Simulation summary

r2SCAN run on Zr₃MoZn₂ (space group No. 65) finished: volume = 18.5 Å³/atom